## monoclinic HfO2(-111) after fluorination to a coverage of 18.3 F/nm², one impact of a neutral 50 eV Kr atom, normal incidence aimed 1.14 Å from F and 1.30 Å from Hf, these being 1.0 Å above and 0.5 Å below the top respectively, slab at 0 K, at F_max on the projectile
RPBE on r²SCAN geometries results
remark: not checked against measurements; one trajectory, not a mean
potential energy relative to the slab at rest and the projectile at infinity: 21.92 eV

## bare Mo(110), intact adsorbed Mo(C6H6)2, coverage 0.89 per nm²
r²SCAN on r²SCAN+rVV10 geometries results
remark: partly dissociated, with a bond stretched by over 18%
work function with the adsorbate present: 3.45 eV

## cobalt diffusion along the (10-12)[1-210] symmetric tilt grain boundary in hexagonal close-packed ruthenium
r²SCAN results
remark: this method missed its lab check
energy of substitutional Co relative to the lowest-energy Co configuration there: 0.00 eV
energy of the Co–vacancy complex on Ru sites above the most stable Co configuration there: 1.43 eV
energy of the Co interstitial/interstitialcy relative to the lowest-energy Co configuration there: 3.14 eV

## the gas-phase ion-pair formation e⁻ + Cu(nacnac)(PF3) → Cu(PF3)⁻ + nacnac⁺ (rearranged) + e⁻, nacnac: N,N'-dimethyl-2,4-pentanediiminato
PBE0-D3(BJ)//ωB97X-D3(BJ) results
remark: not checked against measurements
minimum energy thermochemically required for the reaction at 0 K: 7.35 eV

## gaseous Zr(CH2SiMe3)Cl3, name: trichloro(trimethylsilylmethyl)zirconium
binary-encounter-Bethe (BEB) theory on G0W0 levels//ωB97X-D3(BJ) results
remark: not checked against measurements
electron-impact TICS at 10 eV: 0.00633 Å²
electron-impact TICS at 12 eV: 0.534 Å²
electron-impact TICS at 15 eV: 4.23 Å²
electron-impact TICS at 20 eV: 11.9 Å²
electron-impact TICS at 30 eV: 21.9 Å²
electron-impact TICS at 50 eV: 29.3 Å²

## single Cu adatom on monolayer h-BN under 1.5% of biaxial tension
rev-vdW-DF2 results
remark: the same calculation in r2SCAN+rVV10 missed its lab check on metal adatoms
adatom adsorption energy E_ads (gas-phase atom as zero, negative if bound): -0.385 eV

## a Ge dangling bond (backed by three Ge) near the interface of Al2O3 on Ge(001), 0.6 Å into the Ge from interface 2, the lower (001) face of Ge against Al2O3, total charge 0, reaction: among the atoms of Ge• + HCl, a step that breaks O-Al, Al-Cl, O-H and Al-Cl and forms Ge-Cl, Ge-H and Al-O
HISS results
remark: one path at one site in one model; a more direct path may be much lower; not checked against measurements
E_a (forward): 2.96 eV
barrier height for the reverse reaction: 0.79 eV

## a-InGaZnO4 at a low density of 4.75 g/cm³, In atom (neighbours O at 2.09, 2.11, 2.14, 2.14 and 2.29 Å; nearest metal Ga at 3.08 Å; 3.05 Å from the defect) at an O vacancy with two H 3.0 Å away (charge +1; as H2; the missing O was bonded to 1 Ga and 2 Zn; the metals nearest to the vacant site are Ga at 1.8 Å, Zn at 2.6 Å, Zn at 2.8 Å, In at 3.1 Å and Ga at 3.7 Å)
HSE06 on r²SCAN geometries results
remark: not checked against measurements; a learned potential made the glass; the structure isn't a minimum in HSE06; this method's Ga and In couplings were 30 to 70% too small in two measured radicals; the isotropic part lacks core polarization; this form is never the stable one in HSE06
¹¹⁵In isotropic hyperfine coupling constant: -17.0 MHz
smallest-magnitude eigenvalue of the In-115 hyperfine matrix: -13.8 MHz
¹¹⁵In hyperfine coupling tensor principal component (intermediate in magnitude): -17.8 MHz
¹¹⁵In hyperfine coupling tensor principal component (largest in magnitude): -19.3 MHz

## densified SiO2 glass, reaction Si-O + H2 → Si-H + H-O of one molecule with one Si-O bond, a single typical 1.61 Å bond between the attacked Si (bound to 4 O) and the leaving O (bound to 2 Si, bond angle 142°)
rev-vdW-DF2 on r²SCAN+rVV10 geometries results
remark: barely checked against measurements; the glass is a bond-switching model; probably about 0.2 eV too low, to judge by coupled cluster on molecules
barrier height ΔE‡ relative to the infinitely separated molecule and glass: 2.72 eV
activation barrier ΔE‡ referenced to the molecule's most stable precursor state at the bond: 2.63 eV

## pristine hexagonal La2O3(0001), O atom (bonded to C, and to La of the surface; accepting an H bond from O) of intact adsorbed hexafluoroacetylacetone (enol), coverage = 0.83/nm2
r²SCAN ΔSCF on r²SCAN+rVV10 geometries results
remark: its lab check passed, but had no case like this; a little less sure, as it converged slowly
BE(O 1s) relative to E_vac of the surface prior to adsorption (single-line experimental calibration): 535.93 eV

## nitrided SiO2 on 4H-SiC(11-20), C atom (bonded to 4 Si at 1.86 to 1.93 Å; 3.7 Å from the defect's centre; 3.8 Å into the 4H-SiC from the interface) at interstitial H (charge -1; 6.8 Å into the 4H-SiC from the interface) in a stack
r²SCAN ΔSCF on HSE06 geometries results
remark: atoms' shifts narrowly missed their lab check; one small model of the interface
C 1s binding energy shift with respect to the same atom without the defect: -0.56 eV

## grain-boundary diffusion of H along the Σ11 (113)[1-10] symmetric tilt boundary of fcc Ag
r²SCAN results
remark: this method missed its lab check
Q = E_f + E_m along [1-10] (E_f = 0 if no defect must form): 0.13 eV
Q = E_f + E_m along [33-2] (E_f = 0 if no defect must form): 0.19 eV
minimum activation energy over directions, referenced to bulk diffusion: -0.05 eV
lowest grain-boundary diffusion activation energy relative to bulk, including the segregation energy: -0.14 eV

## Si(001)-(2×1) surface terminated with hydrogen except at the reaction site, band of the umbrella of GeH3 bonded to Si (mixed with the umbrella of GeH3 bonded to Ge; one mode per cell) at the reacting site after the step Ge2H6(g) → GeH3* + GeH3* (at the two atoms of one dimer (bare Si and bare Ge)), simulation cell of 2.4 nm²
r²SCAN+rVV10 results
remark: not checked against measurements; the product may have lower forms
infrared intensity I_⊥ (per cell, field perpendicular to the surface plane): 160 km/mol

## SiO2 on (110)-oriented Si, Si atom (bonded to 3 Si at 2.35 to 2.42 Å; 3.5 Å from the defect's centre; 6.8 Å into the Si from the other interface) at a Si vacancy (charge -2; 8.6 Å into the Si from the interface) in a stack
HSE06 ΔSCF results
remark: atoms' shifts narrowly missed their lab check; one small model of the interface; the frozen core made Si's shifts 12% too large in test molecules
Si 2p CLS vs. the average BE inside defect-free Si: -1.08 eV

## rutile titanium dioxide (P4_2/mnm, tetragonal), Ir-on-Ti substitution, spin magnetic moments of 0 and 1 μB in charge states -1 and -2, respectively
DD-r²SCAN results
remark: depends on the cell's size; the host also self-traps holes; from an extrapolated curve; such barriers missed their lab check, and real ones can be far lower
Marcus hole-capture barrier, q = -2: 1.91 eV

## bare TiSi2 (001) substrate (C54 phase), N atom (in C9H17N2Zr; bonded to 2 C and Zr, and to Ti of the surface) of reacted ZrCp(NMe2)3 (split into C9H17N2Zr (on Si and Ti) and C2H6N (on Ti)), coverage = 0.64/nm2
RPBE ΔSCF on r²SCAN+rVV10 geometries results
remark: not checked against measurements; the thin slab distorts; the surface is metastable, as it has a lower form; other products may be lower
core-level N 1s binding-energy shift (relative to N bonded to 2 C and Zr in gaseous ZrCp(NMe2)3, a mean over 3 such atoms, after adding the adsorbate-free surface's work function): -0.71 eV